Simulation summary

monoclinic HfO₂ in #14, F_O–Nb_Hf complex, charge 0, spin 1, on the O site with 3 Hf at a mean 2.08 Å, about C1 symmetry, nucleus: O with 3 Hf at 2.12 to 2.22 Å and 1 Nb at 2.17 Å, 2.17 Å from the atom with the most spin
functional: r2SCAN on HSE06 geometries
quadrupole coupling eQVzz/h of ¹⁷O: -1.33 MHz
net spin on the atom (in its Voronoi cell): 0.059 electrons